Simulation summary

Formula & Symmetry & Method & Result \\
\hline
Al3La2Y & Cmmm & DFT (r2SCAN) & number of electrons in occupied 5d states per La atom 2.4; lanthanum 5d band centre (filled states only, Fermi level at zero) -1.97 eV; number of electrons in occupied 4f states per La atom 0.2; lanthanum 4f band centre (filled states only, Fermi level at zero) -1.08 eV; number of electrons in occupied 4d states per Y atom 2.1; yttrium 4d band centre (filled states only, Fermi level at zero) -2.02 eV \\
Al2Ti5W & I4/mmm & DFT (r2SCAN) & compression modulus 134 GPa \\
Ba2RhSn6 & P-3m1 & DFT (r2SCAN) & number of electrons in occupied 5p states per Ba atom 5.9; barium 5p band centre (filled states only, Fermi level at zero) -14.03 eV; number of electrons in occupied 4d states per Rh atom 8.5; rhodium 4d band centre (filled states only, Fermi level at zero) -2.37 eV; number of electrons in occupied 5s states per Sn atom 1.6; tin 5s band centre (filled states only, Fermi level at zero) -7.10 eV \\
C6H6BBrO2 & P-1 & r2SCAN+rVV10 & average Bader volume of C 11.4 Å3; average Bader volume of H 4.9 Å3; average Bader volume of B 2.0 Å3; average Bader volume of O 17.4 Å3; average Bader volume of Br 37.5 Å3 \\
EuO7P2Rb2 & C2/c & DFT (r2SCAN) & E_f -2.7 eV per atom \\
Cu2F6Hg2S & Fd-3m & hybrid DFT (HSE06) & theoretical band gap 2.6 eV \\
NpO4Ta & P2/c & r2SCAN+U & Bader partial charge averaged over Np sites 2.25 e; Bader partial charge averaged over Ta sites 2.95 e; Bader partial charge averaged over O sites -1.30 e \\
Zr3Pd4In2 & P-3m1 & DFT (r2SCAN) & 400–700 nm absorption cross section per volume of a sphere in water in the small-particle limit 16 μm²/μm³; 700–1350 nm absorption cross section per volume of a sphere in water in the small-particle limit 5.5 μm²/μm³ \\